First-principles data

Calculations on the gas-phase reaction CI → C + I with r2SCAN-D4//PBE0-D3(BJ) yield a DH_298 (bond dissociation enthalpy) of 283.4 kJ mol⁻¹.

Calculations on the gas-phase reaction Si(NCO)(NMe2)3 → Si(NMe2)3 + NCO with PBE0-D3(BJ) (remark: not checked against measurements) yield a DH_298 (bond dissociation enthalpy) of 516.9 kJ mol⁻¹ and a ΔS_rxn at 298 K and 1 bar of 178 J/(mol K).

With PBE0-D3(BJ), we obtain for the gas-phase reaction Mo(OMe)4 → Mo(OMe)3 + OMe (remark: not checked against measurements; a ground state's spin is unsure) a DH_298 (bond dissociation enthalpy) of 285.6 kJ mol⁻¹ and a ΔS_rxn at 298 K and 1 bar of 189 J/(mol K).

With r2SCAN-D4//PBE0-D3(BJ), we obtain for the gas-phase reaction WCl2(NMe2)4 → WCl(NMe2)4 + Cl (remark: the functionals disagree widely) a DH_298 (bond dissociation enthalpy) of 325.3 kJ mol⁻¹.

With r2SCAN-D4//PBE0-D3(BJ), we obtain for the gas-phase reaction B(tBu)3 → B(tBu)2 + tBu (remark: not checked against measurements) a DH_298 (bond dissociation enthalpy) of 263.9 kJ mol⁻¹.

With r2SCAN-D4//PBE0-D3(BJ), we obtain for the gas-phase reaction Hf(MeCp)Br3 → Hf(MeCp)Br2 + Br (remark: not checked against measurements) a DH_298 (bond dissociation enthalpy) of 417.5 kJ mol⁻¹.

Calculations on the gas-phase reaction Li(thd) → Li + thd (thd: 2,2,6,6-tetramethyl-3,5-heptanedionato) with ωB97M(2)//PBE0-D3(BJ) (remark: not checked against measurements) yield a DH_298 (bond dissociation enthalpy) of 485.7 kJ mol⁻¹.

Calculations on the gas-phase reaction Ti(NMe2)4(OH2) → Ti(NMe2)4 + H2O with CCSD(T)//PBE0-D3(BJ) (remark: not checked against measurements; a ligand is only loosely held) yield a DH_298 (bond dissociation enthalpy) of 20.4 kJ mol⁻¹.

With CCSD(T)//PBE0-D3(BJ), we obtain for the gas-phase reaction La(tBu)Cl2 → LaCl2 + tBu (remark: not checked against measurements) a DH_298 (bond dissociation enthalpy) of 249.8 kJ mol⁻¹.

With PBE0-D3(BJ), we obtain for the gas-phase reaction Sn(NH2)2(NMe2)2 → Sn(NH2)2(NMe2) + NMe2 (remark: not checked against measurements) a DH_298 (bond dissociation enthalpy) of 219.8 kJ mol⁻¹ and a ΔS_rxn at 298 K and 1 bar of 198 J/(mol K).

With ωB97M(2)//PBE0-D3(BJ), we obtain for the gas-phase reaction Ta(CH2Ph)Cl4 → TaCl4 + CH2Ph a DH_298 (bond dissociation enthalpy) of 205.1 kJ mol⁻¹.

Calculations on the gas-phase reaction YCp3(NH2Me) → YCp3 + MeNH2 with ωB97M(2)//PBE0-D3(BJ) (remark: not checked against measurements) yield a DH_298 (bond dissociation enthalpy) of 84.1 kJ mol⁻¹.

With ωB97M-V//PBE0-D3(BJ), we obtain for the gas-phase reaction GaCl3(NMe3) → GaCl3 + NMe3 (remark: this method missed its lab check) a DH_298 (bond dissociation enthalpy) of 161.5 kJ mol⁻¹, a Gibbs energy change on reaction at 298 K and 1 bar of 110 kJ mol⁻¹, a Gibbs energy change on reaction at 500 K and 1 bar of 74 kJ mol⁻¹ and a Gibbs energy change on reaction at 700 K and 1 bar of 40 kJ mol⁻¹.

Calculations on the gas-phase reaction HfH(OMe)3 → Hf(OMe)3 + H with r2SCAN-D4//PBE0-D3(BJ) (remark: not checked against measurements) yield a DH_298 (bond dissociation enthalpy) of 321.8 kJ mol⁻¹.

With CCSD(T)//PBE0-D3(BJ), we obtain for the gas-phase reaction SiMe3(NHtBu) → SiMe3 + NHtBu (remark: not checked against measurements) a DH_298 (bond dissociation enthalpy) of 425.9 kJ mol⁻¹.

With ωB97M-V//PBE0-D3(BJ), we obtain for the gas-phase reaction SiMe3(NEtMe) → SiMe3 + NEtMe (remark: not checked against measurements) a DH_298 (bond dissociation enthalpy) of 400.8 kJ mol⁻¹, a Gibbs energy change on reaction at 298 K and 1 bar of 344 kJ mol⁻¹, a Gibbs energy change on reaction at 500 K and 1 bar of 305 kJ mol⁻¹ and a Gibbs energy change on reaction at 700 K and 1 bar of 267 kJ mol⁻¹.